formula & symmetry & case & method & volume per atom [Å³ per atom] \\
\hline
SrMoS3 & Pm-3m & at 6 GPa & LDA & 19.6 \\